Calculated properties

With HSE06, we obtain for CuSiPS (space group R3m) a mean electron mass of 0.32 m_e.
Calculations on Ba3LaY3O9 (space group R3, no. 146) with PBEsol yield a mean electron mass of 0.45 m_e.
With r²SCAN+D3(BJ), we obtain for SrLa2Se2F4 (space group I4/mmm) a mean electron mass of 0.54 m_e.
Calculations on LiInSi2O6 (space group C222, no. 21) with PBEsol yield a mean electron mass of 0.59 m_e.
Calculations on GaAl4AsSb4 (space group R3m) with HSE06 yield a mean electron mass of 0.08 m_e.
Calculations on BaCaBiBr (space group R-3m) with TPSS yield a mean electron mass of 0.65 m_e.
With r²SCAN+D3(BJ)-ATM, we obtain for Ga4C3 (space group R-3m) a mean electron mass of 0.21 m_e.
Calculations on KGeSb (space group P3m1, no. 156) with r²SCAN yield a mean electron mass of 0.09 m_e.
Calculations on YInSe3 (space group R3c, no. 161) with LDA yield a mean electron mass of 0.21 m_e.
Calculations on ordered Mg0.5Hg0.5Te (space group Pmn21, no. 31) with PBEsol yield a mean electron mass of 0.07 m_e.
With PBEsol, we obtain for CuAgV2O6 (space group R3, no. 146) a mean electron mass of 1.92 m_e.
Calculations on thallous nitrate (space group R3m, no. 160) with PBEsol yield a mean electron mass of 1.61 m_e.
Calculations on NaRhSe2 (space group R3m, no. 160) with r²SCAN yield a mean electron mass of 0.30 m_e.
With PBEsol, we obtain for NaCd2InSe3S (space group Cm, no. 8) a mean electron mass of 0.13 m_e.
With r²SCAN, we obtain for Cs2SnTeO6 (space group R3, no. 146) a mean electron mass of 0.46 m_e.
Calculations on Ag3In2GaTe6 (space group C2) with r²SCAN (remark: doubtful: the gap is so narrow that the bands may be inverted) yield a mean electron mass of 0.04 m_e.
With N12, we obtain for Mg3AsCl3 (space group Pm-3m, no. 221) a mean electron mass of 0.35 m_e.
Calculations on LiFeI4 (space group I-4, no. 82) with r²SCAN yield a mean electron mass of 3.92 m_e.
With r²SCAN, we obtain for BaYAgSTeSe (space group Cmc21, no. 36) a mean electron mass of 0.53 m_e.
With LDA, we obtain for Sr2SeH2 (space group I4/mmm) a mean electron mass of 0.40 m_e.
With BEEF-vdW, we obtain for In4AlP4As (space group Imm2, no. 44) a mean electron mass of 0.07 m_e.
With HSE06, we obtain for TlIn4I2Br3 (space group Imm2, no. 44) (remark: doubtful) a mean electron mass of 0.30 m_e.
With r²SCAN, we obtain for Ga3AlPSb3 (space group Pmm2, no. 25) a mean electron mass of 0.15 m_e.
Calculations on Ga2Al4P3Sb3 (space group P-4m2, no. 115) with PBEsol yield a mean electron mass of 0.13 m_e.